Computed values

Calculations on an unsupported w-GaN(0001) film (P6_3mc, 6 cation layers) (2×2 lateral cell of 35 Å², positive face decorated with NH2⁻ and negative face with H⁺, 2 per face per cell) with PBEsol on r2SCAN+rVV10 geometries (remark: not checked against measurements; unsure, as the film's gap is nearly or fully closed in r2SCAN+rVV10; includes the effect of the field from its faces' net charge) yield an excess energy per surface area (mean of both faces, relative to the crystal and free NH3 at 0 K) of 1.134 J/m², an energy relative to the bulk wurtzite (P63mc) phase and free NH3 at 0 K of 207.3 meV per cation and an energy change from the bare film (per pair of charges put on the faces, taking up NH3, negative if favorable) of -4.276 eV. Calculations on an O atom (bonded to 1 In and 2 Zn; 3.78 Å from the defect) at interstitial H (charge +1; as a hydroxyl; nearest metals Zn at 2.4 Å, Zn at 2.5 Å, Zn at 2.5 Å, Zn at 2.6 Å and Zn at 2.6 Å) in amorphous In-Zn mixed oxide with a molar In-to-Zn ratio of 1:5 with LAK on r2SCAN geometries (remark: such values missed their lab check; a learned potential made the glass; includes a lasting rearrangement of the glass) yield a quadrupole coupling C_Q of ¹⁷O of 3.19 MHz. Calculations on W on Hf's site in HfO2 (Pca21) (charge 0, spin 1, about C1 symmetry, nucleus: Hf with 7 O at 2.03 to 2.27 Å, 3.39 Å from the atom with the most spin) with DD-PBE0 on HSE06 geometries (remark: the electron may be partly the host's own) yield a net spin on the atom (in its Voronoi cell) of 0.005 electrons. Calculations on the surface step Rh(chd)* + O* → Rh(cyclo[CH2CHCHCHCHCH])* + OH* on the Rh(100) surface (chd: 1,3-cyclohexadiene) with harmonic transition-state theory on r2SCAN+rVV10//rev-vdW-DF2 (remark: the same calculation in rev-vdW-DF2 missed its lab check on barriers; a lower path, on which other bonds change too, may exist) yield a log10 of the forward rate constant in s⁻¹ (200 °C, per site at unit coverages) of 2.2, a log10 of the forward rate constant in s⁻¹ (300 °C, per site at unit coverages) of 4.1 and a log10 of the forward rate constant in s⁻¹ (400 °C, per site at unit coverages) of 5.3. Calculations on antipolar orthorhombic (Pbca) Hf0.5Zr0.5O2 co-doped with 3.12 cat.% Mg and 3.12 cat.% W (0 GPa, Hf15Zr15MgWO64 quasirandom supercell, single configuration) with r2SCAN+rVV10 yield a mean Bader charge of Mg of 1.78 e, a mean Bader charge of Hf of 2.73 e, a mean Bader charge of Zr of 2.69 e, a mean Bader charge of W of 3.14 e and a mean Bader charge of O of -1.35 e. With r2SCAN on HSE06 geometries, we obtain for a defect pair of a Mg atom occupying an Al lattice site and a Ge atom occupying an Al lattice site in alpha-Al2O3 (charge -1, spin 1/2, about C3 symmetry, nucleus: Al with 6 O at 1.85 to 2.00 Å, 3.53 Å from the atom with the most spin, mean of 3 alike) (remark: this charge is never the stable one; the isotropic part lacks core polarization) an isotropic ²⁷Al hyperfine coupling a of 3.27 MHz and an axial ²⁷Al hyperfine coupling b (A∥ = a + 2b) of 0.68 MHz. Calculations on the reaction CCCHC(C)O* → CHCC* + CCO* on Al/Cu-terminated η2-CuAl(001) (axes b < c < a) with RPBE//rev-vdW-DF2 (remark: the surface itself rearranges; a much lower path may exist) yield an activation barrier from the adsorbed reactant of 1.14 eV. Calculations on B on Si's site next to a vacancy of C in 4H-SiC (P63mc) (4H polytype, charge 0, Cs symmetry, local vibrational mode: the highest of 2, mostly of atoms other than the defect's B, in a phonon gap) with HSE06 at r2SCAN's lattice (remark: its lab check passed, but had no case like this) yield a harmonic wavenumber of 718 cm-1. Calculations on an O atom (bonded to 3 In at 2.05 to 2.21 Å) in amorphous In-Zn mixed oxide with a molar In-to-Zn ratio of 2:1 (undefected host, quenched structure no. 3) with HSE06 on r2SCAN geometries (remark: such values missed their lab check; a learned potential made the glass) yield a quadrupole coupling C_Q of ¹⁷O of 2.97 MHz. With DFT (r2SCAN), we obtain for the recoil ejection of SiBr from the surface of initially bare Si(100), with buckled dimers (p(2×2)), then modified (added Br: 5.1 per nm²) (kick along the outward normal to the group SiBr as a whole, which has 3 Si-Si bonds to the surface and whose Si lies 2.10 Å below the highest atom, 1.18 nm² cell at 0 K) (remark: Bader's method divides the host's own bonds unreliably) a Bader charge of the kicked Si (before the kick) of 0.66 e and a mean Bader charge of the Si bonded to it (before the kick) of 0.18 e. With r2SCAN+rVV10, we obtain for a (110) superlattice of perovskite BaTiO3 and BaSnO3 (1 and 1 cation planes in turn, stress-free, space group P4mm) (remark: not checked against measurements) a largest displacement of O from its ideal site of 0.07 Å. Calculations on HCO on Ir(111) in the presence of preadsorbed acac (1.9 ligands/nm²) (1.61 nm² cell, acac: acetylacetonate) with rev-vdW-DF2 (remark: this method missed its lab check on clean surfaces; the clean surface's cell may differ in width) yield a change in adsorption energy from the clean surface (positive if weaker) of -0.01 eV. With ωB97M-V//ωB97X-D3(BJ), we obtain for the gas-phase dissociation SbCl2(NHtBu)⁺ → SbCl(NHtBu)⁺ + Cl (remark: not checked against measurements; the ion is at best metastable) a dissociation energy at 0 K of 1.92 eV. Calculations on the reaction SiCl4* → SiCl3* + Cl* on Si-terminated Mo3Si(110) precovered with 3.7 PF3 per nm² (1.35 nm² cell) with harmonic transition-state theory on RPBE//rev-vdW-DF2 (remark: a lower path may have been missed; DFT didn't follow the whole path; may be too fast, as any rise to the separated fragments isn't counted; the reactant is unbound in this method, so this means little) yield a log10 of the forward rate constant in s⁻¹ (200 °C) of -5.5, a log10 of the forward rate constant in s⁻¹ (300 °C) of -2.5 and a log10 of the forward rate constant in s⁻¹ (400 °C) of -0.3. With r2SCAN on r2SCAN+rVV10 geometries, we obtain for an isolated slab with 6 metal-atom layers built from bulk ferroelectric Pca21 Hf0.5Zr0.5O2 in the (001) orientation (polar axis c, Hf and Zr in alternate planes, 1×2 cell, with 2 × (OH⁻ added on the positive face and H⁺ added on the negative face), doped with 1 Ta for Hf and 1 N for O per 53 Å² cell, dopants in the outermost cation layer at the polarization's negative face) (remark: the same calculation in r2SCAN+rVV10 missed its lab check) a segregation energy from the film's middle (negative if favorable) of -1.153 eV per Ta. Calculations on P migration by the interstitial mechanism in CoSi2 (Fm-3m) (at rest P takes a site of Co and pushes that atom out) with PBEsol + harmonic transition-state theory on rescaled r2SCAN geometries and vibrations (remark: not checked against measurements; most of the impurity would be trapped at vacancies, so a measured diffusivity would be lower; reaching this path from the most stable site may cost more) yield a log10 of the diffusivity in m²/s (100 °C) of -42.1, a log10 of the diffusivity in m²/s (400 °C) of -26.3, a log10 of the diffusivity in m²/s (800 °C) of -18.9, an activation energy of diffusion (Arrhenius slope at 400 °C) of 2.64 eV and a log10 of the diffusion prefactor D0 in m²/s (400 °C) of -6.5. With RPBE on r2SCAN geometries, we obtain for Nb migration by the vacancy mechanism in NiAl (Pm-3m) (on Al's site, paired with a vacancy of Al) (remark: not checked against measurements; an upper bound; activation energies built on it missed their lab check) a migration barrier (in all three dimensions) of 1.79 eV and a top of the highest hop in which the guest moves (above the lowest guest-vacancy pair) of 1.59 eV. With RPBE//r2SCAN+rVV10, we obtain for the reaction O-H* + Si2Cl6 + H2O → O-Si(SiCl3)Cl2* + HCl + H2O (first ligand exchange; SiCl3 = trichlorosilyl) on α-cristobalite SiO2(101) with 4.9 single silanols per nm² (1.63 nm² cell) (remark: not checked against measurements) a co-adsorption energy of both molecules before reaction (negative if bound) of 0.14 eV, a reaction energy (from the separated reactants to the separated products) of 0.03 eV, a reaction energy (from the separated reactants to the separated products, at the best site found) of 0.13 eV, a reaction energy (from the separated reactants to the adsorbed products, before desorption) of -0.29 eV and a desorption energy of both gaseous products of 0.33 eV. With DFT (r2SCAN), we obtain for a regular Si-N bond near the interface of nitrided SiO2 on Si(001) (0.0 Å into the amorphous SiO2 from interface 2, total charge 0, reaction: Si-N + H2 → Si-H + H-N) (remark: one path at one site in one model; only H's modes are counted; not checked against measurements) a zero-point correction to the forward barrier (with hydrogen) of -0.003 eV, a zero-point correction to the forward barrier (with deuterium) of -0.002 eV, a zero-point correction to the reverse barrier (with hydrogen) of -0.129 eV, a zero-point correction to the reverse barrier (with deuterium) of -0.091 eV, a zero-point correction to the reaction energy (with hydrogen) of 0.126 eV and a zero-point correction to the reaction energy (with deuterium) of 0.089 eV. Calculations on the HfN(100) surface reaction H2O(ad) + O(ad) → 2 OH(ad) (Hf/N termination) with rev-vdW-DF2 (remark: this method missed its lab check) yield an activation barrier from the separately adsorbed reactants of 0.24 eV. Calculations on gaseous Ga(NMe3) (name: (trimethylamine)gallium) with G0W0@ωB97X-D3(BJ)//ωB97X-D3(BJ) (remark: not checked against measurements) yield a binding energy of occupied level 13 (counted from the highest, with levels of like energy grouped) of 23.7 eV, a binding energy of occupied level 14 (counted from the highest, with levels of like energy grouped) of 24.7 eV, a binding energy of occupied level 15 (counted from the highest, with levels of like energy grouped) of 24.8 eV and a binding energy of occupied level 16 (counted from the highest, with levels of like energy grouped) of 29.4 eV. Calculations on the reaction WOCl4(g) + 2 SiCl4(g) + 7 H2(g) → WSi2(s) + 12 HCl(g) + H2O(g) with CCSD(T) with measured sublimation enthalpies and rev-vdW-DF2's formation energy of the solid yield a reaction enthalpy at 298 K of 5.32 eV. Calculations on the gas-phase dissociation NbCl4(NHtBu)⁻ → NbCl4⁻ + NHtBu with ωB97M-V//ωB97X-D3(BJ) (remark: not checked against measurements) yield a dissociation energy at 0 K of 2.84 eV. Calculations on platinum interfacial diffusion at the coincidence-lattice interface of Cu(111) against N-terminated WC-type TaN(0001) (4:3 heterointerface supercell, azimuthal angle 30°, misfit strain of -0.6% and -0.6% accommodated in TaN) with DFT (r2SCAN) (remark: this method missed its lab check; an idealized interface) yield an activation energy including any defect formation (along [-101]) of 1.99 eV, an activation energy including any defect formation (along [1-21]) of 1.99 eV, an activation energy in the easiest direction minus the bulk's of -0.32 eV and an activation energy in the easiest direction minus the bulk's, plus the segregation energy of -0.33 eV. Calculations on a C atom (bonded to 2 H and 2 C; one of 2 alike) of intact adsorbed Ru(EtCp)2 on clean Pd(111) surface (surface coverage 0.95 nm⁻²) with r2SCAN on r2SCAN+rVV10 geometries (remark: partly dissociated, with a bond stretched by over 18%) yield a Bader charge of C (ground state) of 0.06 e, a Bader charge of C (with the core hole, counting its charge) of -1.08 e, an adsorbate's gain of Bader electrons with the core hole (which overstates the charge transfer) of 0.68 and a range of the initial-state C 1s shifts over the like atoms (highest less lowest) of 0.16 eV. Calculations on Ir on Si's site in zinc-blende GeSi (F-43m) (ordered model, charge +1, no free-carrier scattering) with HSE06 (partly with r2SCAN force constants) + T-matrix and Boltzmann transport (remark: the same calculation in r2SCAN missed its lab check on dopants that give free carriers; from a small supercell, whose images affect the defect strongly; the real, disordered material conducts heat much less well) yield a lattice thermal conductivity at 300 K (1e17 defects/cm³) of 131 W/(m K), a lattice thermal conductivity at 300 K (1e18 defects/cm³) of 118 W/(m K), a lattice thermal conductivity at 300 K (1e19 defects/cm³) of 85.8 W/(m K), a lattice thermal conductivity at 300 K (1e20 defects/cm³) of 40.5 W/(m K) and a lattice thermal conductivity at 300 K (1e21 defects/cm³) of 13.2 W/(m K). Calculations on the recoil ejection of TiF from the surface of fluorinated anatase TiO2(001), with 4.7 terminal F per nm² (kick along the outward normal to the group TiF as a whole, which has 4 Ti-O bonds to the surface and whose Ti lies 1.45 Å below the highest atom, 1.28 nm² cell at 0 K) with r2SCAN molecular dynamics (remark: not checked against measurements; the threshold for a recoil of one of its atoms alone could be quite different) yield a threshold recoil energy (at which the Ti leaves as TiFO) of 14.7 eV. Calculations on H at a vacancy of Ru near Ru on Al's site in Ru-Al compound RuAl (Pm-3m, #221) with DFT (r2SCAN) (remark: it's magnetic in only some functionals) yield a distance from the H defect atom to the nearest Ru site of the perfect lattice of 1.30 Å. With r2SCAN+rVV10//rev-vdW-DF2, we obtain for gaseous Ga2(C3H7S)6 in the saturated vapor over solid Ga2(C3H7S)6 (C3H7S has SMILES CC(C)[S-]) (molecular crystal, space group P-1, 1 formula unit per primitive cell, hypothetical packing copied from the Al analogue, an ordered model of a disordered crystal) (remark: the same calculation in rev-vdW-DF2 missed its lab check on differences between like compounds; melting and decomposition are ignored) a mole fraction (at the temperature where the vapor pressure is 1 Torr) of 0.29. Calculations on diffusion of the pair of substitutional Al and a vacancy on Ti sites along the Σ5 (001) twist grain boundary in rock-salt TiN with RPBE (remark: not checked against measurements) yield a segregation energy from the same defect in bulk TiN (negative if bound) of -1.14 eV. With DFT-PBEsol, we obtain for anatase TiO2 co-doped with 2 Y and 1 W on Ti sites per 16 formula units (stress-free P1 structure, lowest-energy arrangement identified, parent anatase axes, a ≤ b) (remark: not checked against measurements; the cell is polar, so this may be a frozen ferroelectric's response; includes local shifts around the defects) an ionic polarization from formal charges of 6.9 μC/cm². Calculations on one Re atom on free-standing monolayer 1H-MoTe2 with one Mo vacancy with r2SCAN+rVV10 (remark: not checked against measurements; leaving the opening costs more) yield a barrier to pass through the sheet from its deepest site of 6.34 eV.